Task: estimate the PET-OMAD-S (machine-learned potential) result for CdHg5S5Se (P3m1, trigonal).
Answer: elastic constant C44 11.33 GPa, VRH Poisson's ratio 0.387, vL (polycrystal) 3.213 km s⁻¹, transverse sound velocity vt of the polycrystalline aggregate 1.380 km s⁻¹ and Debye temperature from elastic wave velocities 157.1 K

Q: What does PET-OMat-S (machine-learned potential) give for CrPd12Zn3 (P4/mmm)?
A: The elastic constant C44 is 65.79 GPa, the VRH Poisson's ratio is 0.372, the vL (polycrystal) is 4.141 km s⁻¹, the transverse sound velocity vt of the polycrystalline aggregate is 1.872 km s⁻¹ and the Debye temperature from elastic wave velocities is 255.3 K.

Task: estimate the PET-OMAD-S+D3(BJ) (machine-learned potential) result for Y5Sc3Sb6As2 (R-3m, rhombohedral).
Answer: elastic constant C44 66.53 GPa, VRH Poisson's ratio 0.258, vL (polycrystal) 4.556 km s⁻¹, transverse sound velocity vt of the polycrystalline aggregate 2.604 km s⁻¹ and Debye temperature from elastic wave velocities 295.1 K

Q: What does MACE-MPA-0 (machine-learned potential) give for Sr3NiAs2O9 (P-3m1)?
A: The elastic constant C44 is 77.17 GPa, the VRH Poisson's ratio is 0.236, the vL (polycrystal) is 6.615 km s⁻¹, the transverse sound velocity vt of the polycrystalline aggregate is 3.886 km s⁻¹ and the Debye temperature from elastic wave velocities is 562.2 K.

Q: What does MACE-MPA-0 (machine-learned potential) give for ZrTiFe2Ir2Ga2 (P-4m2, tetragonal)?
A: The elastic constant C44 is 102.9 GPa, the VRH Poisson's ratio is 0.326, the vL (polycrystal) is 4.917 km s⁻¹, the transverse sound velocity vt of the polycrystalline aggregate is 2.497 km s⁻¹ and the Debye temperature from elastic wave velocities is 341.8 K.

Task: estimate the PET-MAD-S 1.6 (machine-learned potential) result for NbSbO5 (P4/nmm) (on the lattice of NbVO5).
Answer: elastic constant C44 38.02 GPa, VRH Poisson's ratio 0.368, vL (polycrystal) 5.195 km s⁻¹, transverse sound velocity vt of the polycrystalline aggregate 2.373 km s⁻¹ and Debye temperature from elastic wave velocities 334.1 K

Q: What does PET-OMat-S (machine-learned potential) give for BaGd2Se3 (P-3m1, trigonal) (at the lattice parameters of BaLa2Se3)?
A: The elastic constant C44 is 31.25 GPa, the VRH Poisson's ratio is 0.211, the vL (polycrystal) is 3.263 km s⁻¹, the transverse sound velocity vt of the polycrystalline aggregate is 1.974 km s⁻¹ and the Debye temperature from elastic wave velocities is 206.9 K.

Task: estimate the MACE-MPA-0 (machine-learned potential) result for Mn2Ta5 (I4/mmm, tetragonal).
Answer: elastic constant C44 33.71 GPa, VRH Poisson's ratio 0.399, vL (polycrystal) 4.188 km s⁻¹, transverse sound velocity vt of the polycrystalline aggregate 1.714 km s⁻¹ and Debye temperature from elastic wave velocities 227.8 K

Q: What does SevenNet-l3i5 (machine-learned potential) give for RbBrF2 (R-3m, rhombohedral) (remark: doubtful: it relaxed to a cell whose proportions differ from the given one's by over 8%)?
A: The elastic constant C44 is 1.04 GPa, the VRH Poisson's ratio is 0.415, the vL (polycrystal) is 2.334 km s⁻¹, the transverse sound velocity vt of the polycrystalline aggregate is 0.888 km s⁻¹ and the Debye temperature from elastic wave velocities is 99.50 K.

Task: estimate the PET-OMat-S (machine-learned potential) result for In5P2As3 (I-4m2, tetragonal).
Answer: elastic constant C44 36.87 GPa, VRH Poisson's ratio 0.271, Vickers hardness (empirical model) 4.237 GPa, vL (polycrystal) 4.209 km s⁻¹, transverse sound velocity vt of the polycrystalline aggregate 2.358 km s⁻¹ and Debye temperature from elastic wave velocities 256.4 K

Q: What does MACE-MPA-0 (machine-learned potential) give for Zr6C (P-31m)?
A: The elastic constant C44 is 28.57 GPa, the VRH Poisson's ratio is 0.348, the vL (polycrystal) is 4.665 km s⁻¹, the transverse sound velocity vt of the polycrystalline aggregate is 2.253 km s⁻¹ and the Debye temperature from elastic wave velocities is 273.9 K.

Q: What does PET-OMat-S (machine-learned potential) give for TaRh (P4/nmm, tetragonal)?
A: The elastic constant C44 is 81.34 GPa and the VRH Poisson's ratio is 0.373.